Simulation summary

Formula	Space group	Case	Theory	Remark	Result
ZrCo3O5	Pc	-	r2SCAN+U	-	computed minimum direct band gap 1.55 eV
In2O	Imma	-	r²SCAN	-	total magnetic moment per atom 0.00 μ_B/atom
FeGeTe3	Pmn21	-	r2SCAN+rVV10	-	atomic volume 23.8 Å^3/atom
NbMnCa2O6	P1	(101) face	r²SCAN	-	surface energy per unit area 1.21 J/m²
Zn3CoTe5	P21	-	r2SCAN+rVV10	the magnetic order is undecided	largest atomic magnetic moment 1.20 μ_B; magnetization 0.05 T; magnitude of the spin polarization at the Fermi level 80 %; energy gain of the FM state over the most stable alternative spin configuration 0.0 meV per magnetic atom
AuCo3	Pmmn	-	r²SCAN	-	total magnetic moment per atom 1.45 μ_B/atom
Nb2NiPd9	I4/mmm	-	GGA-PBEsol	-	total magnetic moment per atom 0.00 μ_B/atom
MoZr2N3	Cmcm	-	r²SCAN	-	theoretical density 7.87 g/cm3; signed distance to the hull of all other phases (positive above) 97 meV per atom; Fermi-level density of states 0.32 per eV per atom
Ni3BiO6	Pnma	-	r2SCAN+U+rVV10	the magnetic order is undecided	total magnetic moment per atom 0.00 μ_B/atom
BeZnSe2	P-4m2	-	r2SCAN+rVV10	-	total magnetic moment per atom 0.00 μ_B/atom
BaVO3	I4/mmm	-	r2SCANh	-	total magnetic moment per atom 0.20 μ_B/atom
Mo3Sn2O8	R3m	without spin polarization	r2SCAN+rVV10	-	atomic volume 14.7 Å^3/atom
Pb4KB3N6	Im-3m	-	r²SCAN	-	theoretical density 7.02 g/cm3; signed distance to the hull of all other phases (positive above) 576 meV per atom; energy of cohesion 4.33 eV atom⁻¹; Fermi-level density of states 0.04 per eV per atom
Fe5WSi	Amm2	-	r²SCAN	-	theoretical density 9.62 g/cm3; energy of cohesion 5.15 eV atom⁻¹; Fermi-level density of states 0.617 per eV per atom
Ru3P4	P21/m	-	r2SCAN+rVV10	-	atomic volume 14.4 Å^3/atom
Zn3MnO4	P3m1	-	r2SCAN+U	-	energy gain of the lowest magnetic state found (collinear or noncollinear) over the trial's own order 12.0 meV per magnetic atom; non-collinear energy gain ΔE at fixed cell and atomic positions 15.6 meV per magnetic atom; angle between the nearest non-collinear spins 120 degrees; E(lowest collinear) − E(noncollinear) 12.0 meV per magnetic atom; energy gain of noncoplanar order over the lowest coplanar or collinear state 0.0 meV per magnetic atom; E_FM − E_min (minimum over collinear and non-collinear orders) 137 meV per magnetic atom
CrHoTeO6	P-31c	-	r2SCAN+U	-	theoretical density 6.70 g/cm3; signed distance to the hull of all other phases (positive above) -10 meV per atom
Ag5(BF4)2F4	P-1	-	r²SCAN	-	formation energy per atom -2.03 eV atom⁻¹
ScSr3As3	Pnma	-	r²SCAN	-	shear modulus μ 23.5 GPa; tensile modulus 59.2 GPa
Cr2RuS5	P-1	-	r2SCAN+rVV10	-	formation energy per atom -0.74 eV atom⁻¹
ZrGe3	Pm-3m	-	r²SCAN	-	formation energy per atom -0.08 eV atom⁻¹
Co3CdS4	P-43m	-	r²SCAN	-	total magnetic moment per atom 0.00 μ_B/atom
Li2Mn4FeAlO8	Cc	-	r2SCAN+U	-	shear modulus μ 35 GPa; tensile modulus 93 GPa
ZrOSe	Pnma	-	HSE	-	computed minimum direct band gap 2.48 eV; computed E_g (with SOC) 2.35 eV